Simulation summary

Task: estimate the GGA-PBEsol result for CdHg3Te4 (space group P-43m) (remark: doubtful).
Answer: volume per atom 34.4 Å³/atom

Task: estimate the GGA-PBEsol result for a (110)-oriented WP surface (space group I41md) (t_film = 6.8 Å).
Answer: work function Φ 4.49 eV

Task: estimate the GGA-PBE result for an As dopant on a Te site (As_Te) (site 4 of 4) in a sheet of WMoTe4 (doped with 4.17% arsenic).
Answer: DOS near EF (about ±0.4 eV) 0.293 states/eV per atom

Task: estimate the GGA-PBE result for a neutral Si monovacancy (V_Si) in TiSiC2 (space group P3m1) (pure-element reservoirs, 36-atom supercell) (remark: doubtful: it includes the strain energy of another functional's geometry).
Answer: defect formation enthalpy ΔHf 4.89 eV

Task: estimate the PBE+D3(BJ) result for a two-dimensional structure of W2Mo2Se7Te (space group Pm) (1 monolayer).
Answer: energy of cleavage 0.56 J/m2

Q: What does GGA-PBEsol give for ScInN2 (space group R-3m)?
A: The harmonic average of the effective mass of holes over crystal directions is 0.400 m_e, the arithmetic mean of the Voigt and Reuss shear moduli is 110.1 GPa, the E_Hill is 277.8 GPa, the elastic tensor component C11 is 385.1 GPa and the elastic tensor component C12 is 112.8 GPa.

Task: estimate the GGA-PBE result for a neutral Bi monovacancy (V_Bi) (site 2 of 2) in ScBi2FeO6 (space group R3) (pure-element reservoirs, 30-atom supercell).
Answer: defect formation enthalpy ΔHf 3.65 eV

Q: What does GGA-PBEsol give for a (111)-oriented Co surface (space group Fm-3m) (t_film = 6.0 Å)?
A: The mean nearest-neighbour (NN) spacing is 2.423 Å, the height difference between the highest and lowest nuclei in the film is 3.935 Å and the shortest interatomic distance d_min is 2.423 Å.